Simulation summary

When an O atom (bonded to 3 Ga; 3.84 Å from the defect) at an O vacancy holding one H (charge +1; as H on metal; the missing O was bonded to 3 In and 1 Ga; nearest metals In at 2.2 Å, Ga at 2.3 Å, In at 2.3 Å, In at 2.7 Å and Ga at 3.6 Å) in a-InGaZnO4 is calculated with r²SCAN (remark: such values missed their lab check; a learned potential made the glass), the ¹⁷O quadrupolar coupling constant C_Q is 6.30 MHz and the electric-field-gradient (EFG) asymmetry η is 0.26.